Computed values

Crystal  Space group  System  Method  Remark  Result
InAlP2 (P-4m2) containing 1.4×10²¹ Be atoms/cm³ in place of 12.5% of the In atoms  -  long-range-ordered alloy, regularly spaced neutral dopants, constrained to the pristine r2SCAN cell, no SO coupling  TASK on r²SCAN geometries  the same calculation in HSE06 missed its lab check  conductivity effective mass along c for the undoped host with rigid bands at the same hole concentration 0.706 m_e; hole optical effective mass perpendicular to c from the rigid bands of the pristine host at equal carrier density 0.662 m_e
SiH3SiH2 adsorbed on Ni-terminated δ-Ni2Si(100) (axes b < a < c) precovered with 22.9 Ni per nm²  -  lateral cell area: 1.05 nm²  rev-vdW-DF2  a pose with a barely broken bond is lower; an adsorbed state may be short-lived  net Bader charge of the adsorbate 0.22 e; work function change upon adsorption, ΔΦ -0.13 eV; highest harmonic vibrational frequency of the adsorbate 2127 cm-1
the gas-phase dissociative electron attachment e⁻ + GaBr3(OMe2) → GaBr2(OMe2)⁻ (as loosely held pieces) + Br  -  -  CCSD(T)//ωB97X-D3(BJ)  not checked against measurements  thermochemical reaction threshold ΔE(0 K) 1.17 eV
α-cristobalite SiO2(101) with a single-silanol density of 4.9 nm⁻²  -  band of the umbrella of CH3 bonded to C (mixed with the wag of CH2 bonded to C and N; 3 modes per cell) at the reacting site after the step O-SiMe3* + SiH2(NEt2)2 → O-SiH2(NEt2)* + SiMe3(NEt2) (earlier: SiMe3(NMe2) binds at O-H and loses NMe2 as HNMe2), A_cell = 1.6 nm²  rev-vdW-DF2  such values missed their lab check in r2SCAN+rVV10; the product may have lower forms  harmonic band position averaged over modes with intensities as weights 1365 cm-1
amorphous In-Ga-Zn oxide (In:Ga:Zn = 3:1:2)  -  O atom (bonded to 2 In and 2 Zn; 2.50 Å from the defect) at an O vacancy with one H 2.3 Å away (charge -1; as H on metal; the missing O was bonded to 3 In and 1 Ga; the metals nearest to the vacant site are Ga at 1.8 Å, In at 2.1 Å, In at 2.3 Å, In at 2.7 Å and Zn at 3.0 Å)  r²SCAN  such values missed their lab check; a learned potential made the glass; the structure isn't a minimum in HSE06; it may ionize in a larger cell; metals trap two of the electrons, and in HSE06 such forms are almost never as stable as charge +1  ¹⁷O quadrupole coupling C_Q (eQV_zz/h) 1.59 MHz; electric field gradient asymmetry parameter 0.45
amorphous In-Ga-Zn oxide (In:Ga:Zn = 3:1:1)  -  In atom (with a share of the trapped electrons; neighbours O at 2.15, 2.20, 2.24, 2.27 and 2.44 Å; nearest metal In at 2.93 Å; 1.95 Å from the defect) at an O vacancy (charge 0; the missing O was bonded to 3 In and 1 Zn; nearest metals In at 2.0 Å, In at 2.1 Å, Zn at 2.5 Å, In at 2.7 Å and Zn at 2.9 Å)  r²SCAN ΔSCF  not checked against measurements; a learned potential made the glass; it may ionize in a larger cell  indium 3d core-level binding energy minus its mean value in the film without defects -0.58 eV
the reaction Mo((CH3)3CN)2(N(CH3)2)2* → Mo((CH3)3CN)2(CH3NCH2)(N(CH3)2)* + H* on Mo(321) precovered with 9.0 NH per nm²  -  1.67 nm² cell  r²SCAN+rVV10//rev-vdW-DF2  the same calculation in rev-vdW-DF2 missed its lab check on clean surfaces' barriers; the layer rearranges into a higher form than its reference, and a lower one may exist; it may split as it lands; the search may have missed a lower arrangement of the layer  activation barrier relative to the adsorbed reactant 0.83 eV
anatase TiO2  I4_1/amd  complex of an yttrium atom occupying a titanium lattice site and an yttrium atom occupying a titanium lattice site, spin-1/2 center with charge -1 and roughly C1 symmetry  PBEsol on HSE06 geometries  -  total net spin on oxygen atoms 1.04 electrons; total net spin on titanium atoms -0.04 electrons; total net spin on yttrium atoms 0.00 electrons